An O atom (bonded to 1 In, 1 Ga and 2 Zn at 1.92 to 2.41 Å) in amorphous 1:2:1 indium-gallium-zinc oxide (sample 4, generated by quenching, no defect introduced) was studied in r2SCAN with semicore states (remark: such values missed their lab check; a learned potential made the glass), where its quadrupole coupling C_Q of ¹⁷O equals 2.01 MHz. Within ωB97X-D3(BJ), the gas-phase reaction MoO2Br2 + HOSiH2OSiH2OH → MoO(OSiH2OSiH2OH)(OH)Br2 (path: proton relay through the neighboring OH; second reactant: a molecular model of a pair of neighbouring silanols; surface modeled: silica) is found to have an activation entropy at 298 K and 1 bar (from separated reactants, singlet path) of -221.8 J/(mol K) and a zero-point contribution to the activation enthalpy (from separated reactants, singlet path) of 0.5 kJ/mol. Within r2SCAN, La2O3 (space group P-3m1) (A-type structure, in tension along [10-10], other stresses relaxed) is found to have a stiffness of the softest long-wavelength acoustic wave (at 22.5% tensile strain) of 8.6 GPa. Within transition-state theory on PBEsol, an isolated Rh adatom on Ti(0001) (remark: the same calculation in r2SCAN+rVV10 missed its lab check on barriers; the program warned about an electronic state) is found to have a rate per path of hopping in the easiest direction (25 °C) of 1.3e+07 s⁻¹, a rate per path of hopping in the easiest direction (100 °C) of 1.5e+08 s⁻¹, a rate per path of hopping in the easiest direction (250 °C) of 2.4e+09 s⁻¹ and a rate per path of hopping in the easiest direction (400 °C) of 1.1e+10 s⁻¹. layered hexagonal AlN constrained to remain unbuckled with Sc/(total cations) = 41.7% and the dopants filling entire cation rows along the c direction (unstrained Al<sub>28</sub>Sc<sub>20</sub>N<sub>48</sub> supercell) was studied in r2SCAN, where its lattice constant a equals 3.455 Å and its lattice constant c equals 4.359 Å. the gas-phase reaction BCl2(NHMe) → BHCl2 + HN=CH2 was studied in transition-state theory on CCSD(T)//PBE0-D3(BJ) (remark: not checked against measurements), where its log10 of the high-pressure rate constant in s⁻¹ (200 °C) equals -18.0, its log10 of the high-pressure rate constant in s⁻¹ (300 °C) equals -12.6 and its log10 of the high-pressure rate constant in s⁻¹ (400 °C) equals -8.7. Within rev-vdW-DF2, the step Al(N(CH<sub>3</sub>)<sub>2</sub>)F<sub>2</sub>* → AlF<sub>2</sub>* + N(CH<sub>3</sub>)<sub>2</sub>* on the Al/Ir-terminated IrAl(110) surface (remark: this method puts whole depositions too far uphill) is found to have a reaction energy (each species adsorbed separately) of 0.37 eV. Within G0W0@r2SCAN + r2SCAN relaxation energies, phosphorus incorporated on the oxygen sublattice in alpha-quartz GeO<sub>2</sub> (remark: an unsure finite-size correction; the host's gap may be too narrow; not converged with the cell's size; not checked against measurements) is found to have a transition level above valence band (+4/+3) of 1.26 eV. gaseous SiMe(NMe2)3 (name: tris(dimethylamino)(methyl)silane) was studied in ωB97X-D3(BJ), where its zero-point energy equals 7.821 eV. The reaction HfCl4 → HfCl3* + Cl* (with one of the surface's OH pulled off it and onto the Hf) on Cu<sub>2</sub>O(100) with 5.6 bridging OH per 100 Å² (model for the native oxide on copper) (1.43 nm² surface unit cell) was studied in optB88-vdW//r2SCAN+rVV10 (remark: not checked against measurements), where its reaction energy (from the separated reactants to the adsorbed products) equals -1.74 eV. the surface reaction Mo(cyclo[CCHCHCHCHCH])_ads → Mo_ads + cyclo[CCHCHCHCHCH]_ads on Mo(321) was studied in harmonic transition-state theory on rev-vdW-DF2 (remark: this method missed its lab check on barriers; the barrier may be far too high, as the path may not begin at the reactant's lowest pose), where its log10 of the forward rate constant in s⁻¹ (200 °C) equals -1.1, its log10 of the forward rate constant in s⁻¹ (300 °C) equals 1.3, its log10 of the forward rate constant in s⁻¹ (400 °C) equals 3.0 and its log10 of the backward rate constant in s⁻¹ (300 °C, per site at unit coverages) equals 3.5. Within rev-vdW-DF2 on r2SCAN+rVV10 geometries, the reaction Si-O + HCl → Si-Cl + H-O of one molecule with one Si-O bond in fluorosilicate glass (SiOF) with 7% F (modelled as Si36F8O68) (at the bond with the lowest transition state found) (remark: barely checked against measurements; the glass is a bond-switching model; probably about 0.2 eV too low, to judge by coupled cluster on molecules) is found to have an activation barrier (from the molecule's lowest state beside the bond) of 1.26 eV. 3C-SiC (F-43m) with Bi on 0.926% of the C sites (4.5×10²⁰ cm⁻³) (periodic array of neutral dopants, at the undoped r2SCAN lattice, no spin-orbit coupling) was studied in TASK on r2SCAN geometries (remark: not checked against measurements; the Fermi level is uncertain), where its Fermi level above the conduction band edge equals 0.231 eV. The reaction PH2* + H* → PH* + H2(g) (elimination from an adsorbed fragment; the group's H leaves with the other site's H) at the two atoms of one dimer (Ge-PH2 and Ge-H) on hydrogen-passivated (2×1) reconstruction of the silicon (001) surface, outside the reaction site (surface cell area 2.36 nm²) was studied in RPBE//r2SCAN+rVV10 (remark: not checked against measurements; the path's product lies well above the lowest), where its reaction energy (to the adsorbed products, before desorption) equals 1.86 eV. Within a collision-limit estimate on ωB97M(2)//PBE0-D3(BJ), the gas-phase reaction TiF3Cl → TiF2Cl + F (remark: not checked against measurements) is found to have a log10 of an upper bound on the high-pressure rate constant in s⁻¹ (200 °C) of -42.0, a log10 of an upper bound on the high-pressure rate constant in s⁻¹ (300 °C) of -31.6 and a log10 of an upper bound on the high-pressure rate constant in s⁻¹ (400 °C) of -24.3. the gas-phase dissociation HfMeF → HfF + CH3 was studied in PBE0-D3(BJ)//ωB97X-D3(BJ) (remark: not checked against measurements; the spin-orbit correction may lower a closed shell slightly too much), where its bond dissociation energy at 0 K equals 2.88 eV. Within r2SCAN, cadmium-doped Hf<sub>0.5</sub>Zr<sub>0.5</sub>O<sub>2</sub> in the polar Pca2_1 phase, Cd on 9.38% of cation sites with compensating V_O on 4.69% of O sites (zero pressure, one Zr<sub>15</sub>Hf<sub>14</sub>Cd<sub>3</sub>O<sub>61</sub> SQS) (remark: not checked against measurements; the polar phase is strongly distorted; a more distorted form of the stress-free polar phase is lower) is found to have a lattice constant a of 5.241 Å, a lattice constant b of 5.096 Å and a lattice constant c of 5.118 Å. An ordered monolayer of the carboxylic acid C11H5F17O2 (R-COOH → RCOO* + ½ H2, R = 1H,1H,2H,2H-perfluorodecyl) on bare Cu(111) (3.64 molecules per nm², 2 per cell) was studied in rev-vdW-DF2 (remark: this kind of calculation missed its lab check; such changes were mostly too negative), where its change in work function on coating equals 1.13 eV. Within HSE06 on r2SCAN geometries, an In atom (bonded to 5 O and 1 H; to 6 O without the defect; 2.13 Å from the defect) at an O vacancy holding one H (charge +1; as H on metal; the missing O was bonded to 3 In and 1 Zn; nearest metals Zn at 1.8 Å, In at 2.1 Å, In at 2.3 Å, In at 2.6 Å and In at 3.4 Å) in amorphous In-Zn mixed oxide with a molar In-to-Zn ratio of 2:1 (remark: such values missed their lab check, which had only other elements; a learned potential made the glass) is found to have a quadrupole coupling C_Q of ¹¹⁵In of 296 MHz. Within HSE06, an O vacancy plus 2 F near the a-SiO<sub>2</sub>/a-InGaZnO<sub>4</sub> heterointerface, model 2 (depth in a-SiO<sub>2</sub> = 5.7 Å, relative to interface 1) (remark: one site in one model; not checked against measurements) is found to have a passivation reaction energy (negative if exothermic) exchanging atoms with F2 molecules (Fermi level at mid-gap of amorphous InGaZnO4) of -8.29 eV and a passivation reaction energy (negative if exothermic) from 2 HF, releasing H2 (Fermi level at mid-gap of amorphous InGaZnO4) of -2.48 eV. SiHCl adsorbed on Si-terminated CoSi2(111) was studied in RPBE//rev-vdW-DF2 (remark: the same calculation in rev-vdW-DF2 missed its lab check; some starts fell apart, so it may be short-lived), where its formation energy (against SiH4(g), HCl(g) and H2(g)) equals -1.17 eV. Within transition-state theory with Eckart tunneling on r2SCAN-D4//ωB97X-D3(BJ), the protolysis reaction IrF<sub>6</sub>(g) + CH<sub>3</sub>CH(CH<sub>3</sub>)OH(g) → Ir(CH<sub>3</sub>CH(CH<sub>3</sub>)O)F<sub>5</sub>(g) + HF(g) (remark: the same calculation in ωB97M-V missed its lab check on rates; strong spin-orbit coupling is left out) is found to have a log10 of the rate constant in cm³ molecule⁻¹ s⁻¹ (100 °C, high-pressure limit) of -31.2, a log10 of the rate constant in cm³ molecule⁻¹ s⁻¹ (200 °C, high-pressure limit) of -27.4, a log10 of the rate constant in cm³ molecule⁻¹ s⁻¹ (300 °C, high-pressure limit) of -24.9 and a log10 of the rate constant in cm³ molecule⁻¹ s⁻¹ (400 °C, high-pressure limit) of -23.1. Within CCSD(T)//ωB97X-D3(BJ), the dissociative (e,2e) ionization of gas-phase InCl(NH<sub>2</sub>)<sub>2</sub> to NH<sub>2</sub>⁺ and neutral InCl(NH<sub>2</sub>) (remark: not checked against measurements) is found to have a thermochemical threshold energy at 0 K of 14.16 eV. a free-standing ZrO<sub>2</sub> slab (parent phase: monoclinic P21/c, orientation: (011), cation layers: 8) (after adsorption of 5 H<sub>2</sub>O per 38 Å² on each of the two surfaces) was studied in LDA on r2SCAN+rVV10 geometries (remark: not checked against measurements; some molecules are loosely bound and turn easily; sensitive to the arrangement of H), where its magnitude of the difference between its faces' vacuum levels equals 0.00 eV. A C atom (bonded to 3 H and C) of intact adsorbed acetic acid on bare cubic TaN(100), distorted (coverage 0.65 per nm²) was studied in r2SCAN on r2SCAN+rVV10 geometries (remark: the thin slab distorts; the surface is metastable, as it has a lower form; at best metastable, as a reacted form is lower), where its Bader charge of C (ground state) equals -0.02 e, its Bader charge of C (with the core hole, counting its charge) equals -1.12 e and its adsorbate's gain of Bader electrons with the core hole (which overstates the charge transfer) equals 0.55. a parallel bilayer of SnS2 midway between AbC AbC and AbC BcA stacking (stacking order: bottom → top, anions: uppercase) was studied in optB86b-vdW (remark: not checked against measurements; sensitive to the choice of valence shells), where its energy relative to AbC AbC stacking equals 24.40 meV per unit cell and its interlayer spacing between the facing atomic planes equals 3.116 Å. Within ωB97M-V//ωB97X-D3(BJ), the gas-phase dissociative ionization e⁻ + CHClBrI → CHClBr + I⁺ + 2 e⁻ is found to have a thermochemical threshold energy at 0 K of 12.15 eV. Within rev-vdW-DF2, solid Hf(NO3)4 (molecular crystal, space group P21/c, 4 formula units per primitive cell, hypothetical packing copied from the Ti analogue) (remark: this method missed its lab check on differences between like compounds; melting and decomposition are ignored; this functional's sublimation energies depend on the pseudopotentials) is found to have a log10 of the vapor pressure in Pa (-25 °C) of -0.4, a log10 of the vapor pressure in Pa (25 °C) of 2.4, a log10 of the vapor pressure in Pa (75 °C) of 4.3 and a sublimation temperature at a vapor pressure of 1 Torr of 293 K. Boron incorporated on the silicon sublattice adjacent to hydrogen in an interstitial position in β-Si<sub>3</sub>N<sub>4</sub> (total magnetic moment 0 μB for q = 0 and 1 μB for q = -1, metastable configuration at q = 0) was studied in HISS (remark: a lower electronic state was found; one charge is never the lowest (negative U); such values missed their lab check), where its vertical photoionization energy (electron release from charge -1) equals 6.55 eV and its vertical emission energy if radiative (hole capture at charge -1) equals 0.08 eV. Pentanenitrile adsorbed on amorphous SiO<sub>2</sub> surface with an OH density of 4.1 nm⁻² (surface cell area 1.45 nm², p = 10 Pa) was studied in transition-state theory on optB88-vdW//r2SCAN+rVV10 (remark: not checked against measurements; one patch of a glass that a learned potential made; the slab has a lower form), where its log10 of the equilibrium fractional coverage by the intact molecule, ignoring reactions (250 °C) equals -0.8. the unimolecular decomposition of the isolated GeCl<sub>2</sub>(OH)<sub>2</sub> cation to GeCl<sub>2</sub>(OH) + OH⁺ was studied in ωB97M-V//ωB97X-D3(BJ) (remark: not checked against measurements), where its dissociation energy at 0 K equals 6.03 eV. gaseous Mg(NMe2)2⁻ (doublet, anion of: bis(dimethylamido)magnesium) was studied in ωB97X-D3(BJ), where its Mg-N distance (center to ligand) equals 1.975 Å and its N-Mg-N angle equals 117 degrees.